pseudomorphic Au film on Ti(0001), 3 monolayers
functional: r2SCAN+rVV10
remark: the slab's magnetism may be an artefact
WF: 5.25 eV
shortest bond from the contact layer to a substrate Ti atom: 2.77 angstrom
magnitude of the Hirshfeld spin moment per top-layer atom: 0.00 Bohr magnetons
surface-layer d-band centre with respect to the Fermi level: -3.57 eV

gas-phase reaction ScCl3(NCMe) → ScCl3 + MeCN, NCMe: acetonitrile
functional: a collision-limit estimate on ωB97M(2)//PBE0-D3(BJ)
remark: not checked against measurements
log10(k∞,max/s⁻¹) at 200 °C: 2.2
log10(k∞,max/s⁻¹) at 300 °C: 4.8
log10(k∞,max/s⁻¹) at 400 °C: 6.7